Compound  Symmetry  Theory  Magnetization M [μ_B/atom]
Bi2SbTe  R-3m  r2SCAN meta-GGA  0.00
Ti5MnCo6  Immm  r2SCAN meta-GGA  0.72
Ca3Bi2Ge3O12  Ia-3d  r2SCAN meta-GGA  0.00
NaSn3Te4  Cmmm  r²SCAN+rVV10  0.00